DFT results

α-platinic oxide in P-3m1, No. 164, two-dimensional (2D) nanosheet, layer number N = 1
functional: revTPSS
E_vac − E_CBM: 5.18 eV